Holes in Zr3SnO8 [I-42m] was studied in r2SCAN + spin-orbit coupling, where its Seebeck coefficient α for a doping density of 1e+18/cm³ at 600 K equals 847 uV/K, its Seebeck coefficient α for a doping density of 1e+19/cm³ at 600 K equals 649 uV/K, its Seebeck coefficient α for a doping density of 1e+20/cm³ at 600 K equals 452 uV/K and its Seebeck coefficient α for a doping density of 1e+21/cm³ at 600 K equals 259 uV/K.
Holes in Ca4Al6O12S [No. 217] was studied in HSE06 + spin-orbit coupling (remark: The holes are so heavy that they may hop rather than move in bands, which the calculation assumes), where its Seebeck coefficient α for a doping density of 1e+18/cm³ at 600 K equals 823 uV/K, its Seebeck coefficient α for a doping density of 1e+19/cm³ at 600 K equals 624 uV/K, its Seebeck coefficient α for a doping density of 1e+20/cm³ at 600 K equals 425 uV/K and its Seebeck coefficient α for a doping density of 1e+21/cm³ at 600 K equals 222 uV/K.
Holes in Nb2P4O15 [P21] was studied in r2SCAN + spin-orbit coupling (remark: The holes are so heavy that they may hop rather than move in bands, which the calculation assumes), where its Seebeck coefficient α for a doping density of 1e+18/cm³ at 600 K equals 800 uV/K, its Seebeck coefficient α for a doping density of 1e+19/cm³ at 600 K equals 602 uV/K, its Seebeck coefficient α for a doping density of 1e+20/cm³ at 600 K equals 403 uV/K and its Seebeck coefficient α for a doping density of 1e+21/cm³ at 600 K equals 205 uV/K.
Holes in AgAsSeO6 [No. 149] was studied in r2SCAN + spin-orbit coupling (remark: The undoped crystal's own electrons and holes change the coefficient by 10 μV/K or more up to 10¹⁸ per cm³ at 600 K and up to 10¹⁹ at 900 K, and the second set's often at heavier doping and lower temperature too. Those values, of which some even have their sign reversed, hang on the gap, and on giving electrons and holes the same relaxation time. r2SCAN usually makes a gap too narrow. HSE06 gives these bands a gap of 1.97 eV), where its Seebeck coefficient α for a doping density of 1e+18/cm³ at 600 K equals 664 uV/K, its Seebeck coefficient α for a doping density of 1e+19/cm³ at 600 K equals 618 uV/K, its Seebeck coefficient α for a doping density of 1e+20/cm³ at 600 K equals 422 uV/K and its Seebeck coefficient α for a doping density of 1e+21/cm³ at 600 K equals 225 uV/K.
Holes in Ge2TeS2 [No. 9] was studied in r2SCAN + spin-orbit coupling, where its Seebeck coefficient α for a doping density of 1e+18/cm³ at 600 K equals 666 uV/K, its Seebeck coefficient α for a doping density of 1e+19/cm³ at 600 K equals 469 uV/K, its Seebeck coefficient α for a doping density of 1e+20/cm³ at 600 K equals 277 uV/K and its Seebeck coefficient α for a doping density of 1e+21/cm³ at 600 K equals 110 uV/K.
Electrons in ScIn(BO3)2 [No. 148] was studied in HSE06 + spin-orbit coupling, where its Seebeck coefficient α for a doping density of 1e+18/cm³ at 600 K equals -532 uV/K, its Seebeck coefficient α for a doping density of 1e+19/cm³ at 600 K equals -335 uV/K, its Seebeck coefficient α for a doping density of 1e+20/cm³ at 600 K equals -158 uV/K and its Seebeck coefficient α for a doping density of 1e+21/cm³ at 600 K equals -83 uV/K.
Within r2SCAN + spin-orbit coupling, holes in Hg2GeSiAs4 [I-4] (remark: The undoped crystal's own electrons and holes change the coefficient by 10 μV/K or more up to 10¹⁹ per cm³ at 300 K, up to 10¹⁹ at 600 K and up to 10²⁰ at 900 K, and the second set's often at heavier doping and lower temperature too. Those values, of which some even have their sign reversed, hang on the gap, and on giving electrons and holes the same relaxation time. r2SCAN usually makes a gap too narrow) is found to have a Seebeck coefficient α for a doping density of 1e+18/cm³ at 600 K of -25 uV/K, a Seebeck coefficient α for a doping density of 1e+19/cm³ at 600 K of 123 uV/K, a Seebeck coefficient α for a doping density of 1e+20/cm³ at 600 K of 166 uV/K and a Seebeck coefficient α for a doping density of 1e+21/cm³ at 600 K of 76 uV/K.
Within r2SCAN + spin-orbit coupling, electrons in sodium pentasulfide [No. 62] is found to have a Seebeck coefficient α for a doping density of 1e+18/cm³ at 600 K of -736 uV/K, a Seebeck coefficient α for a doping density of 1e+19/cm³ at 600 K of -538 uV/K, a Seebeck coefficient α for a doping density of 1e+20/cm³ at 600 K of -341 uV/K and a Seebeck coefficient α for a doping density of 1e+21/cm³ at 600 K of -150 uV/K.
Within r2SCAN + spin-orbit coupling, holes in matlockite-type strontium fluoride chloride [No. 129] (remark: The holes are so heavy that they may hop rather than move in bands, which the calculation assumes) is found to have a Seebeck coefficient α for a doping density of 1e+18/cm³ at 600 K of 843 uV/K, a Seebeck coefficient α for a doping density of 1e+19/cm³ at 600 K of 644 uV/K, a Seebeck coefficient α for a doping density of 1e+20/cm³ at 600 K of 447 uV/K and a Seebeck coefficient α for a doping density of 1e+21/cm³ at 600 K of 256 uV/K.
Within HSE06 + spin-orbit coupling, electrons in SrPt3Al2 [No. 191] is found to have a Seebeck coefficient α for a doping density of 1e+18/cm³ at 600 K of 0 uV/K, a Seebeck coefficient α for a doping density of 1e+19/cm³ at 600 K of 0 uV/K, a Seebeck coefficient α for a doping density of 1e+20/cm³ at 600 K of 0 uV/K and a Seebeck coefficient α for a doping density of 1e+21/cm³ at 600 K of -6 uV/K.
Within HSE06 + spin-orbit coupling, holes in BaSF [No. 12] is found to have a Seebeck coefficient α for a doping density of 1e+18/cm³ at 600 K of 783 uV/K, a Seebeck coefficient α for a doping density of 1e+19/cm³ at 600 K of 584 uV/K, a Seebeck coefficient α for a doping density of 1e+20/cm³ at 600 K of 385 uV/K and a Seebeck coefficient α for a doping density of 1e+21/cm³ at 600 K of 183 uV/K.
Holes in K4Na2TeO6 [No. 14] was studied in r2SCAN + spin-orbit coupling (remark: The holes are so heavy that they may hop rather than move in bands, which the calculation assumes), where its Seebeck coefficient α for a doping density of 1e+18/cm³ at 600 K equals 835 uV/K, its Seebeck coefficient α for a doping density of 1e+19/cm³ at 600 K equals 636 uV/K, its Seebeck coefficient α for a doping density of 1e+20/cm³ at 600 K equals 438 uV/K and its Seebeck coefficient α for a doping density of 1e+21/cm³ at 600 K equals 239 uV/K.